Co [#194], step kink (close-packed steps, A/B alternating) on the (0001) surface, unreconstructed, from the vicinal (-1 3 -2 18) surface with kinks 6.1 Å apart and terraces 7.7 Å wide, mean of the A and B steps / r2SCAN+rVV10 on rescaled PBEsol geometries (remark: this method missed its lab check) / kink formation energy: 160 meV / mean distance between thermal kinks (estimated at 25 °C for independent kinks): 62 nm / mean distance between thermal kinks (estimated at 200 °C for independent kinks): 6.4 nm / mean distance between thermal kinks (estimated at 400 °C for independent kinks): 2.2 nm